Computed values

[DFT (PBEsol)] NaLi2ScP2 (space group P-3m1): formation energy per atom = -0.85 eV/atom
[DFT (PBEsol)] In6GaSb7 (space group R3m): formation energy per atom = -0.07 eV/atom
[DFT (r2SCAN)] Mg2CdZn2O5 (space group R-3m): formation energy per atom = -2.06 eV/atom
[DFT (PBEsol)] orthorhombic TaMoRuPt (space group Ama2): formation energy per atom = -0.18 eV/atom
[hybrid DFT (HSE06)] tetragonal AcAgOSe (space group P4/nmm): formation energy per atom = -2.14 eV/atom
[r²SCAN+D3(BJ)] orthorhombic ordered In0.5Ga0.5As (space group Pmc21) (remark: doubtful: it includes the strain energy of another functional's geometry): formation energy per atom = -0.38 eV/atom
[DFT (r2SCAN)] BaZnGa2Al (space group I-4m2): formation energy per atom = -0.43 eV/atom
[DFT (LDA)] Cs2TaOBr4Cl (space group I4mm): formation energy per atom = -2.12 eV/atom